ωB97M-V//r2SCAN+rVV10 with a CCSD(T) cluster correction gives the etch step (*O)2SiF(OH) + HF(g) + H2O(g) → (*O)SiF2(OH) + *OH + H2O(g) (HF breaking the Si-O back bond, with H2O as the proton's relay) on α-quartz SiO2(0001) with 9.7 geminal silanols per nm² (1.44 nm² cell) (remark: not checked against measurements) a co-adsorption energy of both molecules before reaction (negative if bound) of -0.90 eV, a reaction energy (from the separated reactants to the separated products) of 0.34 eV and a reaction energy (from the separated reactants to the adsorbed products, before desorption) of -0.18 eV.